Compound, System, Method, Remark, Zinc-67 quadrupolar coupling C_Q [MHz], EFG tensor asymmetry
amorphous InGaZnO₄ generated with a cooling rate of 270 K/ps, "Zn atom (neighbours O at 1.85, 1.85 and 2.13 Å; nearest metal In at 3.23 Å; 1.99 Å from the defect) at an O vacancy (charge +2; the missing O was bonded to 2 In and 1 Zn; nearest metals Zn at 2.0 Å, In at 2.0 Å, In at 2.6 Å, Ga at 3.1 Å and Ga at 3.2 Å)", DFT-r2SCAN, "such values missed their lab check; a learned potential made the glass; the sign means little, as η is near 1", -49.4, 0.94